Simulation summary

| compound | system | method | remark | log10 uptake rate on Cu(111) minus log10 uptake rate on SiOCH at 150 °C | log10 uptake rate on Cu(111) minus log10 uptake rate on SiOCH at 250 °C | log10 uptake rate on Cu(111) minus log10 uptake rate on SiOCH at 350 °C |
|---|---|---|---|---|---|---|
| pristine Cu(111) against a methylated amorphous SiO2 model of SiOCH bearing 2.8 Si-CH3 and 1.4 OH groups per nm² | initial uptake of bis(cyclopentadienyl)ruthenium after the inhibitor bis(dimethylamino)dimethylsilane (100 Pa; a layer with a one-molecule gap in each cell wherever it stays, which leaves SiOCH with none), precursor pressure of 10 Pa | transition-state theory on r²SCAN+rVV10 (no better than guessing on published processes) | this method missed its lab check on sticking probabilities; first steps on ideal surfaces, not a film's selectivity; one patch of a glass that a learned potential made; the slab may have a lower form; this approach missed its lab check on selectivity; uptake on Cu(111) may be too high; uptake on SiOCH may be too low | 18.2 | 14.0 | 11.1 |